| compound | space group | method | volume [Å³/atom] |
|---|---|---|---|
| MoSn2S6 | P-31m | r2SCAN+rVV10 | 22 |